VW4Si10 (space group I4/mmm, #139) (at 2 GPa) was studied in LDA, where its DOS within ~0.4 eV of EF equals 0.213 states/eV per atom. Within PBE, ZrGe2SiTe8 (space group C2/m, #12) is found to have a DOS within ~0.4 eV of EF of 0.558 states/eV per atom.